Computed values

Calculations on Pb incorporated on the Mg sublattice in magnesium oxide (MgO) [Fm3̄m] (in its lowest form at each charge) with DFT-HSE06 (remark: not checked against measurements) yield a triply degenerate eigenvalue of the elastic dipole tensor (q = +2, EF = Ev, > 0 for dilatation of the crystal) of 13.4 eV.

Calculations on Ta incorporated on the Ni sublattice in B2 nickel monoaluminide with RPBE (remark: not checked against measurements) yield a principal value of the isotropic elastic dipole tensor, P (positive = expansive) of 11.7 eV.

Calculations on Sc at a substitutional site in diamond (carbon) (in its lowest form at each charge) with DFT-r2SCAN yield a triply degenerate eigenvalue of the elastic dipole tensor (q = -1, EF = Ev, > 0 for dilatation of the crystal) of 38.9 eV.

With RPBE, we obtain for Mn at a substitutional site in face-centered cubic platinum (remark: the same calculation in PBEsol missed its lab check) a principal value of the isotropic elastic dipole tensor, P (positive = expansive) of -2.1 eV.